Computed values

Q: What does DFT-r2SCAN give for polar orthorhombic (Pca21) ZrO2 with La on 3.12% of the cation sites, Ga on 3.12% of the cation sites and compensating vacancies on 1.56% of the O sites (stress-free, one quasi-random Zr30LaGaO63 cell)?
A: The mean static dielectric constant at fixed strain is 26.1, the static relative permittivity εr along the long axis a at constant strain is 23.0, the constant-strain static dielectric constant, b-axis component is 27.0 and the clamped static relative permittivity along the polar axis c is 28.4.

Task: estimate the DFT-HSE06 result for monoclinic HfO2 of space group P21/c doped with V at a 3.12% cation-site fraction and N at a 1.56% anion-site fraction (stress-free, Hf31VO63N SQS supercell, one configuration).
Answer: mean static dielectric constant at fixed strain 17.5, ε_min^S (static, smallest principal value) 15.1, intermediate principal low-frequency dielectric constant at constant strain, ionic plus electronic 18.3 and maximum principal static dielectric constant, strain-clamped 19.2

Q: What does DFT-PBEsol give for Be-substituted rocksalt MgO (1 Be_Mg per 16-f.u. cell) ((111) film at -1% biaxial strain, space group Cm, pseudocubic axes a ≤ b ≤ c, single domain at 0 K and fixed strain) (remark: the same calculation in r2SCAN+rVV10 missed its lab check; r2SCAN+rVV10 misses the rise in permittivity seen in real (Be,Mg)O films)?
A: The ⟨εs⟩ is 10.2, the static relative permittivity along the film normal is 10.8, the a-axis static dielectric constant is 10.1, the static dielectric constant along b is 10.1 and the total (ionic + electronic) dielectric constant in the c direction is 10.4.

Task: estimate the DFT-HSE06 result for tetragonal (P42/nmc) HfO2 with uncompensated vacancies on 4.69% of the O sites (stress-free, Hf32O61 cell) (remark: the same calculation in r2SCAN+rVV10 missed its lab check; the cell is held, and may deform if free).
Answer: mean static dielectric constant at fixed strain 75.1, ε_min^S (static, smallest principal value) 17.9, intermediate principal low-frequency dielectric constant at constant strain, ionic plus electronic 98.1 and maximum principal static dielectric constant, strain-clamped 109.4

Q: What does DFT-PBEsol give for perovskite SrTiO3 with 1 Sr for Ti and 1 O vacancy in 8 formula units (lowest arrangement found, stress-free, space group P1, pseudocubic axes a ≤ b ≤ c, single domain at 0 K and fixed strain) (remark: the same calculation in r2SCAN+rVV10 missed its lab check; the cell is polar, so this may be a frozen ferroelectric's response; omits the quantum motion that keeps real SrTiO3 non-polar)?
A: The ⟨εs⟩ is 45.1, the a-axis static dielectric constant is 41.9, the static dielectric constant along b is 52.4 and the total (ionic + electronic) dielectric constant in the c direction is 40.9.

Q: What does DFT (LDA) give for tin-alloyed rutile TiO2 containing 1 Sn in place of Ti per 8 formula units ((101) film commensurately strained to IrO2, P-1 symmetry, axes in the ideal rutile setting, single-domain response at constant strain and 0 K) (remark: the same calculation in r2SCAN+rVV10 missed its lab check; for one orientation of the dopants; undoped rutile TiO2 comes out much too soft)?
A: The ⟨εs⟩ is 224, the static relative permittivity along the film normal is 251, the a-axis static dielectric constant is 324, the static dielectric constant along b is 192 and the total (ionic + electronic) dielectric constant in the c direction is 157.

Q: What does DFT-r2SCAN give for charge-compensated Mg-doped tetragonal HfO2 (P42/nmc) with Mg on 3.12% of cation sites and vacancies on 1.56% of O sites (0% biaxial strain relative to the polar phase's (001) plane, lowest-energy orientation for this phase, one Hf31MgO63 SQS cell) (remark: the same calculation in r2SCAN+rVV10 missed its lab check; the tetragonal cell is distorted, and is tetragonal only on average)?
A: The mean static dielectric constant at fixed strain is 27.1, the clamped static out-of-plane κ for a fourfold axis lying in the film plane is 32.8, the ε_min^S (static, smallest principal value) is 19.8, the intermediate principal low-frequency dielectric constant at constant strain, ionic plus electronic is 27.2 and the maximum principal static dielectric constant, strain-clamped is 34.3.

Q: What does DFT-r2SCAN give for monoclinic (P21/c) HfO2 with Ti on 6.25% of the cation sites (clamped to the polar phase's (111) plane at +3% biaxial strain, in its own lowest orientation, one quasi-random Hf30Ti2O64 cell) (remark: not checked against measurements)?
A: The mean static dielectric constant at fixed strain is 20.5, the strain-clamped static relative permittivity normal to the film, long axis at about 55° and twofold axis at about 55° to the normal, which lies in the obtuse angle is 20.8, the ε∞ (mean) is 4.79, the ε_min^S (static, smallest principal value) is 15.9, the intermediate principal low-frequency dielectric constant at constant strain, ionic plus electronic is 21.6 and the maximum principal static dielectric constant, strain-clamped is 24.0.

Q: What does DFT-PBEsol give for Sr-doped m-HfO2 (P21/c), 9.38 cat% Sr, with 4.69% compensating O vacancies (stress-free, Hf29Sr3O61 SQS supercell, one configuration)?
A: The mean static dielectric constant at fixed strain is 18.1, the ε_min^S (static, smallest principal value) is 15.7, the intermediate principal low-frequency dielectric constant at constant strain, ionic plus electronic is 18.7 and the maximum principal static dielectric constant, strain-clamped is 19.9.

Task: estimate the DFT-PBEsol result for cation-codoped polar orthorhombic ZrO2 containing Si (6.25% of cation sites) and Ce (6.25% of cation sites) (stress-free, Zr28Si2Ce2O64 SQS supercell, one configuration).
Answer: mean static dielectric constant at fixed strain 29.8, static relative permittivity εr along the long axis a at constant strain 25.1, constant-strain static dielectric constant, b-axis component 32.5 and clamped static relative permittivity along the polar axis c 31.7

Q: What does r²SCAN+rVV10 with PBEsol's Born charges and ε∞ give for anatase TiO2 co-doped with 4 Sc and 4 Ta on Ti sites per 8 formula units (energetically most favorable arrangement found, stress-free cell (P2/c), referred to ideal anatase axes with a ≤ b, mechanically clamped single-domain response at 0 K) (remark: this method missed its lab check)?
A: The ⟨εs⟩ is 15.0, the a-axis static dielectric constant is 15.7, the static dielectric constant along b is 15.7 and the total (ionic + electronic) dielectric constant in the c direction is 13.7.

Q: What does DFT-r2SCAN give for polar orthorhombic (Pca21) Hf0.5Zr0.5O2 with Y on 6.25% of the cation sites, Sc on 6.25% of the cation sites and compensating vacancies on 3.12% of the O sites (stress-free, one quasi-random Hf14Zr14Y2Sc2O62 cell) (remark: the polar phase is strongly distorted)?
A: The mean static dielectric constant at fixed strain is 36.6, the static relative permittivity εr along the long axis a at constant strain is 21.2, the constant-strain static dielectric constant, b-axis component is 29.4 and the clamped static relative permittivity along the polar axis c is 59.1.

Task: estimate the r²SCAN+rVV10 result for (La, Nb) co-doped monoclinic HfO2 (P21/c) with 12.5% La and 12.5% Nb on the cation sites (stress-free, Hf24La4Nb4O64 SQS supercell, one configuration).
Answer: mean static dielectric constant at fixed strain 21.5, ε_min^S (static, smallest principal value) 17.1, intermediate principal low-frequency dielectric constant at constant strain, ionic plus electronic 21.7 and maximum principal static dielectric constant, strain-clamped 25.8

Task: estimate the DFT-PBEsol result for polar orthorhombic (Pca21) Hf0.75Zr0.25O2 with Ba on 3.12% of the cation sites and compensating vacancies on 1.56% of the O sites (stress-free, Hf23Zr8BaO63 SQS supercell, one configuration).
Answer: mean static dielectric constant at fixed strain 23.5, static relative permittivity εr along the long axis a at constant strain 21.2, constant-strain static dielectric constant, b-axis component 25.1 and clamped static relative permittivity along the polar axis c 24.4

Q: What does DFT (LDA) give for polar orthorhombic (Pca21) Hf0.5Zr0.5O2 with Ba on 6.25% of the cation sites and compensating vacancies on 3.12% of the O sites ((001) thin film under +2% biaxial strain, one quasirandom Hf15Zr15Ba2O62 supercell) (remark: not checked against measurements)?
A: The mean static dielectric constant at fixed strain is 25.7, the through-thickness static dielectric constant at fixed strain is 26.9, the ε∞ (mean) is 5.25, the static relative permittivity εr along the long axis a at constant strain is 23.3, the constant-strain static dielectric constant, b-axis component is 27.0 and the clamped static relative permittivity along the polar axis c is 26.9.

Q: What does DFT-r2SCAN give for the P21/c monoclinic phase of Hf0.5Zr0.5O2 with Ti dopants occupying 6.25% of cation sites (-3% biaxial strain relative to the polar phase's (001) plane, lowest-energy orientation for this phase, one Hf15Zr15Ti2O64 SQS cell) (remark: not checked against measurements)?
A: The mean static dielectric constant at fixed strain is 18.9, the out-of-plane static permittivity at fixed strain, long axis along the film normal and twofold axis in plane is 16.0, the ε∞ (mean) is 4.86, the ε_min^S (static, smallest principal value) is 15.4, the intermediate principal low-frequency dielectric constant at constant strain, ionic plus electronic is 20.1 and the maximum principal static dielectric constant, strain-clamped is 21.2.

Task: estimate the r²SCAN+rVV10 result for charge-compensated Sr-doped tetragonal Hf0.5Zr0.5O2 (P42/nmc) with Sr on 3.12% of cation sites and vacancies on 1.56% of O sites (-1% biaxial strain relative to the polar phase's (111) plane, lowest-energy orientation for this phase, one Zr16Hf15SrO63 SQS cell) (remark: this method missed its lab check; the tetragonal cell is distorted, and is tetragonal only on average).
Answer: mean static dielectric constant at fixed strain 32.2, static permittivity normal to the film at fixed strain, with its fourfold axis at about 55° to the film's normal 30.1, ε_min^S (static, smallest principal value) 23.7, intermediate principal low-frequency dielectric constant at constant strain, ionic plus electronic 32.6 and maximum principal static dielectric constant, strain-clamped 40.3

Task: estimate the DFT-PBEsol result for monoclinic (P21/c) HfO2 with Sn on 12.5% of the cation sites (stress-free, one quasi-random Hf28Sn4O64 cell).
Answer: mean static dielectric constant at fixed strain 18.0, ε_min^S (static, smallest principal value) 14.9, intermediate principal low-frequency dielectric constant at constant strain, ionic plus electronic 18.6 and maximum principal static dielectric constant, strain-clamped 20.6

Task: estimate the r²SCAN+rVV10 result for Pca21-phase Hf0.5Zr0.5O2 doped with 6.25% La and 6.25% Ga (cation-site basis) and containing 3.12% compensating O vacancies (O-site basis) (stress-free, Hf14Zr14La2Ga2O62 SQS supercell, one configuration).
Answer: mean static dielectric constant at fixed strain 23.1, static relative permittivity εr along the long axis a at constant strain 21.2, constant-strain static dielectric constant, b-axis component 23.0 and clamped static relative permittivity along the polar axis c 25.1

Q: What does DFT-r2SCAN give for Y-doped m-Hf0.5Zr0.5O2 (P21/c), 6.25 cat% Y, with 1.56% compensating O vacancies (+1% biaxial strain relative to the polar phase's (001) plane, lowest-energy orientation for this phase, one Hf15Zr15Y2O63 SQS cell) (remark: not checked against measurements)?
A: The mean static dielectric constant at fixed strain is 19.2, the out-of-plane static permittivity at fixed strain, long axis along the film normal and twofold axis in plane is 16.4, the ε∞ (mean) is 4.63, the ε_min^S (static, smallest principal value) is 16.1, the intermediate principal low-frequency dielectric constant at constant strain, ionic plus electronic is 20.5 and the maximum principal static dielectric constant, strain-clamped is 21.0.

Task: estimate the r²SCAN+rVV10 result for tetragonal (P42/nmc) ZrO2 with Y on 6.25% of the cation sites and compensating vacancies on 1.56% of the O sites (clamped to the polar phase's (111) plane at -1% biaxial strain, in its own lowest orientation, one quasi-random Zr30Y2O63 cell) (remark: this method missed its lab check).
Answer: mean static dielectric constant at fixed strain 41.9, static permittivity normal to the film at fixed strain, with its fourfold axis at about 55° to the film's normal 49.6, ε_min^S (static, smallest principal value) 20.8, intermediate principal low-frequency dielectric constant at constant strain, ionic plus electronic 41.1 and maximum principal static dielectric constant, strain-clamped 63.7

Task: estimate the DFT-PBEsol result for silicon-alloyed rutile TiO2 containing 1 Si in place of Ti per 8 formula units ((110) film with the in-plane lattice parameters of MoO2, Cm symmetry, ideal rutile axes ordered a ≤ b, one domain, cell shape and volume fixed, 0 K) (remark: the same calculation in r2SCAN+rVV10 missed its lab check; for one orientation of the dopants; the cell is polar, so this may be a frozen ferroelectric's response; undoped rutile TiO2 comes out much too soft).
Answer: ⟨εs⟩ 66.6, static relative permittivity along the film normal 85.6, a-axis static dielectric constant 62.5, static dielectric constant along b 62.5 and total (ionic + electronic) dielectric constant in the c direction 74.9

Q: What does r²SCAN+rVV10 with PBEsol's Born charges and ε∞ give for TiO2 anatase ((001) film coherently strained by +2% in plane, I41/amd, undistorted anatase frame with a ≤ b, monodomain at 0 K and fixed strain) (remark: this method missed its lab check)?
A: The ⟨εs⟩ is 82.7, the static relative permittivity along the film normal is 26.6, the a-axis static dielectric constant is 111, the static dielectric constant along b is 111 and the total (ionic + electronic) dielectric constant in the c direction is 26.6.

Task: estimate the DFT-r2SCAN result for Y/Ta co-doped tetragonal Hf0.5Zr0.5O2 (P42/nmc) with 6.25% Y and 6.25% Ta on the cation sites (stress-free, Hf14Zr14Y2Ta2O64 SQS supercell, one configuration) (remark: the same calculation in r2SCAN+rVV10 missed its lab check; linear only in small fields).
Answer: mean static dielectric constant at fixed strain 60.8, ε_min^S (static, smallest principal value) 20.1, intermediate principal low-frequency dielectric constant at constant strain, ionic plus electronic 73.8 and maximum principal static dielectric constant, strain-clamped 88.5

Q: What does DFT-HSE06 give for polar orthorhombic (Pca21) Hf0.75Zr0.25O2 with uncompensated vacancies on 3.12% of the O sites (stress-free, one quasi-random Hf24Zr8O62 cell) (remark: not checked against measurements)?
A: The mean static dielectric constant at fixed strain is 21.8, the ε∞ (mean) is 4.82, the static relative permittivity εr along the long axis a at constant strain is 19.1, the constant-strain static dielectric constant, b-axis component is 23.4 and the clamped static relative permittivity along the polar axis c is 22.9.

Task: estimate the DFT-HSE06 result for monoclinic HfO2 of space group P21/c doped with Sc at a 3.12% cation-site fraction and F at a 1.56% anion-site fraction (stress-free, Hf31ScO63F SQS supercell, one configuration).
Answer: mean static dielectric constant at fixed strain 16.8, ε_min^S (static, smallest principal value) 14.2, intermediate principal low-frequency dielectric constant at constant strain, ionic plus electronic 17.3 and maximum principal static dielectric constant, strain-clamped 18.9

Task: estimate the DFT-r2SCAN result for m-ZrO2 (P21/c) (lattice-matched to the polar phase's (001) plane under -3% biaxial strain, in its own preferred orientation by energy) (remark: not checked against measurements).
Answer: mean static dielectric constant at fixed strain 18.8, out-of-plane static permittivity at fixed strain, long axis along the film normal and twofold axis in plane 16.0, ε∞ (mean) 4.89, ε_min^S (static, smallest principal value) 15.7, intermediate principal low-frequency dielectric constant at constant strain, ionic plus electronic 19.8 and maximum principal static dielectric constant, strain-clamped 20.8

Q: What does DFT-r2SCAN give for Pr-doped m-HfO2 (P21/c), 6.25 cat% Pr, with 1.56% compensating O vacancies (stress-free, Hf30Pr2O63 SQS supercell, one configuration)?
A: The mean static dielectric constant at fixed strain is 18.3, the ε_min^S (static, smallest principal value) is 15.3, the intermediate principal low-frequency dielectric constant at constant strain, ionic plus electronic is 19.0 and the maximum principal static dielectric constant, strain-clamped is 20.4.

Q: What does DFT-PBEsol give for charge-compensated Mg-doped tetragonal ZrO2 (P42/nmc) with Mg on 3.12% of cation sites and vacancies on 1.56% of O sites (stress-free, Zr31MgO63 SQS supercell, one configuration) (remark: the same calculation in r2SCAN+rVV10 missed its lab check)?
A: The mean static dielectric constant at fixed strain is 50.7, the ε_min^S (static, smallest principal value) is 20.6, the intermediate principal low-frequency dielectric constant at constant strain, ionic plus electronic is 63.9 and the maximum principal static dielectric constant, strain-clamped is 67.5.

Q: What does DFT (LDA) give for monoclinic (P21/c) HfO2 with Ce on 6.25% of the cation sites (clamped to the polar phase's (111) plane at +3% biaxial strain, in its own lowest orientation, one quasi-random Hf30Ce2O64 cell) (remark: not checked against measurements)?
A: The mean static dielectric constant at fixed strain is 19.7, the strain-clamped static relative permittivity normal to the film, long axis at about 55° and twofold axis at about 55° to the normal, which lies in the obtuse angle is 20.0, the ε∞ (mean) is 5.29, the ε_min^S (static, smallest principal value) is 16.4, the intermediate principal low-frequency dielectric constant at constant strain, ionic plus electronic is 20.6 and the maximum principal static dielectric constant, strain-clamped is 22.2.

Task: estimate the r²SCAN+rVV10 result for polar Pca2₁ ZrO2 with cation-site La and anion-site F fractions of 6.25% and 3.12% respectively (stress-free, Zr30La2O62F2 SQS supercell, one configuration).
Answer: mean static dielectric constant at fixed strain 25.8, static relative permittivity εr along the long axis a at constant strain 21.5, constant-strain static dielectric constant, b-axis component 27.5 and clamped static relative permittivity along the polar axis c 28.5

Task: estimate the DFT-r2SCAN result for (La, Ta) co-doped monoclinic ZrO2 (P21/c) with 12.5% La and 12.5% Ta on the cation sites (stress-free, Zr24La4Ta4O64 SQS supercell, one configuration).
Answer: mean static dielectric constant at fixed strain 23.2, ε_min^S (static, smallest principal value) 18.2, intermediate principal low-frequency dielectric constant at constant strain, ionic plus electronic 24.5 and maximum principal static dielectric constant, strain-clamped 26.9